DFT results

| Compound | Space group | Case | Method | Remark | Result | observed |
|---|---|---|---|---|---|---|
| ZrO2 | P42/nmc | - | HSE06@PBE | - | calculated band gap 6.1 eV | band gap = 5.8 eV (tetragonal) |
| Nb₂SeTe₃ | - | atomically thin sheet, +1.6% uniaxial strain along the shortest lattice vector | WC | - | density of states within about 0.2 eV of the Fermi level 0.887 states/eV per atom | - |
| K₃O₁₂W₄ | No. 229 | - | PET-OMAD-S (machine-learned potential) | - | longitudinal speed of sound in a polycrystal 7.254 km/s; transverse speed of sound in a polycrystal 4.160 km/s; elastic Debye temperature 594.1 K | - |
| LuO₇ScSi₂ | No. 5 | - | GGA-PBEsol | without LO-TO splitting | highest zone-center phonon 1079 cm-1 | - |
| BiNa₂O₆Ta | No. 123 | - | GGA-PBE | - | lowest optical phonon at the zone centre (negative if imaginary) -141.7 cm⁻¹ | - |
| Mg2SnO3 | P-3m1 | - | DFT-LDA | - | electron effective mass 0.49 m_e | - |
| HfSiC2 | Cm | - | SevenNet-0 (machine-learned potential) | - | formation energy -0.3 eV/atom | - |
| CSi₂ | No. 12 | -2.4% biaxial strain parallel to (100) | GGA-PBEsol | doubtful: it includes the strain energy of another functional's geometry | energy relative to the unstrained cell 4.309 meV/atom | - |
| MgCuZn4O6 | P3m1 | - | MACE-MPA-0 (machine-learned potential) | - | volume 12 Å³/atom | - |
| Mo₂ReS₆ | No. 156 | under an applied pressure of 1 GPa | r2SCAN+rVV10 | doubtful | largest spin moment on one atom 0.781 μB | - |
| GaInSe₂ | No. 160 | - | DFT-LDA | doubtful: the gap is so narrow that the bands may be inverted | electron effective mass 0.06 m_e | - |
| Ge₃N₈Si₃ | No. 146 | -1% biaxial strain parallel to (0001) | GGA-PBE | - | mean in-plane stress, positive in tension -5.070 GPa | - |
| TiSiO4 | P21/c | - | mBJ | - | calculated band gap 2.7 eV | - |
| Ge₂HfTa | No. 123 | - | GGA-PBEsol | - | elastic Debye temperature 295.3 K | - |
| AsPTa₂ | No. 44 | under uniaxial strain of +1% in the [010] direction, other dimensions fixed | GGA-PBE | - | mean distance to the nearest neighbour 2.569 Å; shortest distance from Ta to its first shell of neighbours 2.537 Å; longest distance from Ta to its first shell of neighbours 2.636 Å | - |
| N₅Nb₄Zr | No. 166 | - | DFT-LDA | - | density 8.365 g/cm³; mean distance to the nearest neighbour 2.186 Å; lattice constant a 3.110 Å; lattice constant c 37.89 Å; mean distance from the Zr site to its 6 nearest neighbours 2.237 Å | - |
| AlN₅Sc₄ | No. 71 | +1.5% biaxial strain parallel to (001) | HSE03 | - | calculated smallest direct gap 1.694 eV | - |
| CdZnS2 | P3m1 | - | GGA-PBEsol | - | energy relative to the R3m structure 0.95 meV/atom | - |
| Mg4PbSi | R3m | - | GGA-PBEsol | - | density of states within about 0.2 eV of the Fermi level 0.344 states/eV per atom | - |
| HgZnSSe | R3m | +2% biaxial strain in the (0001) plane | DFT-LDA | without LO-TO splitting | highest zone-center phonon 274 cm-1 | - |
| NbO₄Ti | No. 65 | - | GGA-PBEsol | doubtful: it includes the strain energy of another functional's geometry | formation energy -2.9 eV/atom | - |
| LuNbC2 | R-3m | - | GGA-PBEsol | - | density 9.859 g/cm³; mean distance to the nearest neighbour 2.273 Å; lattice constant a 3.236 Å | - |
| NbReS₄ | No. 160 | under an applied pressure of 1.5 GPa | PBE+D3(BJ) | - | magnetic moment 0.0 μB/atom | - |
| MgZrOs2C4 | P4mm | +2% biaxial strain in the (110) plane | LAK | - | density of states within about 0.2 eV of the Fermi level 0.461 states/eV per atom | - |